| Compound | Symmetry | System | experiment | Functional | Remark | Result |
|---|---|---|---|---|---|---|
| (211)-oriented B2 ScPd surface | - | - | - | DFT (r2SCAN) | - | work function 3.35 eV |
| (100)-oriented orthorhombic hafnium tungsten oxide HfW₂O₆ surface | Pnma | - | - | DFT (r2SCAN) | - | surface energy 1.33 J/m² |
| orthorhombic sodium copper telluride Na₃CuTe₂ | Ibam | - | - | DFT (r2SCAN) | - | theoretical band gap 1.43 eV |
| orthorhombic Al₂SiO₅ | Pnnm | - | shear modulus 99.1 GPa (andalusite, 298 K, Voigt-Reuss-Hill average); Al2SiO5 (sillimanite, Pnma): Young's modulus 235.9 GPa | DFT (r2SCAN) | - | shear modulus 98 GPa; Young's modulus 244 GPa |
| Y4WN4 | P4/nmm | dilute O solute | - | DFT (r2SCAN) | - | heat of solution of O on N's site -7.17 eV; heat of solution of O on N's site at saturation -0.23 eV; change of volume by one atom of O on N's site -2.8 Å³ |
| orthorhombic ordered PdGe₀.₅Si₀.₅ | Pmc2₁ | - | - | DFT (r2SCAN) | - | magnetic moment 0.00 μB per atom |
| monoclinic calcium ruthenium chloride Ca₂RuCl₆ | C2/m | neutral missing ruthenium atom, in the ruthenium-rich limit | - | DFT (r2SCAN) | - | formation energy -0.29 eV |
| MnFe4Hg | Cmcm | - | - | DFT (r2SCAN) | the magnetic order is undecided | largest atomic moment 3.72 μB; magnetisation 2.01 T; size of the spin polarisation at Fermi level 54 %; lead of parallel spins over the best other order 2 meV per magnetic atom |
| orthorhombic AlAsS | Pbam | phosphorus atom occupying a sulfur lattice site | - | r2SCAN+rVV10, against HSE06's band edges | - | defect's acceptor level, above the valence-band top 0.24 eV; defect's deepest level, from the nearer band edge 0.24 eV; peak energy of the acceptor's emission 1.84 eV; defect's classical barrier to capture 5.96 eV |
| orthorhombic cesium calcium oxide Cs₂CaO₂ | Ibam | - | - | r2SCAN+rVV10 | - | theoretical least direct gap 2.63 eV |
| hexagonal tantalum tungsten nitride TaW₆N₈ | P6₃/mmc | - | - | DFT (r2SCAN) | - | bulk modulus 353 GPa |
| monoclinic bismuth titanate | - | - | Bi4Ti3O12 (orthorhombic, Aea2): density 7.85 g/cm³ | DFT (r2SCAN) | - | density 7.94 g/cm³; energy above competing phases -17 meV/atom; cohesive energy 5.30 eV/atom |
| PdAu2Se | Cmcm | - | - | DFT (r2SCAN) | - | magnetic moment 0.00 μB per atom |
| monoclinic thallium lanthanum molybdenum nitride TlLa₁₁Mo₁₂N₃₆ | C2 | - | - | HSEsol | - | formation energy -0.88 eV per atom |
| olivine magnesium manganese silicate | - | - | - | r2SCAN+U | - | volume 11.1 Å³ per atom |
| orthorhombic KNaBaCu₄O₈ | Amm2 | - | - | r2SCAN+U | - | magnetic moment 0.00 μB per atom |
| (110)-oriented cubic Sr₆PbGeO₂ surface | Fm3̄m | - | - | DFT (r2SCAN) | on (110), N next to Sr, H to O and Sr | barrier to splitting adsorbed NH3 in r2SCAN 0.10 eV; transition-state energy for splitting NH3 in r2SCAN -0.58 eV |
| orthorhombic Ga₄Sb₂O₉ | Pbam | - | - | DFT (r2SCAN) | - | formation energy -1.86 eV per atom |
| orthorhombic Ti-Cu-Au compound Ti₄CuAu₃ | Pmm2 | - | - | DFT (r2SCAN) | - | formation energy -0.38 eV per atom |
| YNi | Cmcm | interstitial H | - | DFT (r2SCAN) | - | binding energy of one added H atom 0.54 eV; volume that one added H atom takes up 2.8 Å³; change of the cell's net moment with one H atom added 0.00 μB |
| (101̄2)-oriented trigonal MgWSiO₆ surface | P312 | - | - | DFT (r2SCAN) | - | surface energy 0.94 J/m² |
| Mg2Zr5O12 | P1 | O vacancy | - | r2SCAN, against HSE06's band edges | - | defect's deepest level, from the nearer band edge 1.74 eV |
| cubic hafnium aluminum carbide Hf₃Al₃C | Fd3̄m | - | - | DFT (r2SCAN) | - | volume 16.4 Å³ per atom |
| orthorhombic Gd₂TiO₅ | - | neutral missing titanium atom, in the titanium-rich limit | - | DFT (r2SCAN) | - | formation energy 13.98 eV |